Calculations on LiNiVO4 (P4_122) with r2SCAN+rVV10 yield an enthalpy of formation of -2.2 eV atom⁻¹.
Calculations on AgCu2TaTe4 (P-42m) with r2SCAN+rVV10 yield a density of 6.96 g cm⁻³, a formation energy ΔEcp relative to the most competing phases of -6 meV per atom and a cohesive energy of the solid of 4.00 eV atom⁻¹.
Calculations on Li2MgBr4 (Cmmm) with r2SCAN+rVV10 yield a self-trapping energy of the hole polaron of 0.61 eV and a single-particle level of the hole polaron measured from the VBM of 1.91 eV.
With r2SCAN meta-GGA, we obtain for Ta2W2As (Imm2) an average volume per atom of 17 Å3/atom.
With DFT (PBEsol), we obtain for YPt2 (Fd-3m) a net magnetic moment μ of 0.0 μ_B/atom.
With DFT-LDA, we obtain for Heusler ScAu2Al a shear elastic modulus of 25 GPa and a modulus of elasticity of 71 GPa.
Calculations on Li4Cu2SbAsS8 (P1) with r2SCAN meta-GGA yield a density of 3.10 g cm⁻³, a formation energy ΔEcp relative to the most competing phases of 13 meV per atom and a cohesive energy of the solid of 3.44 eV atom⁻¹.
Calculations on Ba6Cm2Mo3O18 (P-1) with r2SCAN+U yield a formation energy ΔEcp relative to the most competing phases of 27 meV per atom.